Simulation summary

ScTaAl4 in F-43m, neutral Sc vacancy, 24-atom cell, from the pure elements by DFT-PBEsol => formation energy E$_f$ 3.64 eV